First-principles data

r2SCAN run on Ti₅Co₂ (space group C2/c, No. 15) finished: formation energy = -0.15 eV/atom
HSE06 run on Hf2SnO (space group Cc) finished: bulk modulus = 136 GPa